{"compound": "LiBiB₂O₅", "space_group": "C2/c, No. 15", "method": "DFT (r2SCAN)", "average volume per atom [Å³/atom]": 11.9}
{"compound": "Cu₁₄AuAl", "space_group": "Amm2, No. 38", "method": "DFT (r2SCAN)", "Al-site V_zz [×10²¹ V/m²]": 0.57, "EFG asymmetry parameter η at the Al site": 0.59, "magnitude of C_Q(Al) [MHz]": 2.02, "highest nuclear quadrupole resonance frequency of aluminum [MHz]": 0.572}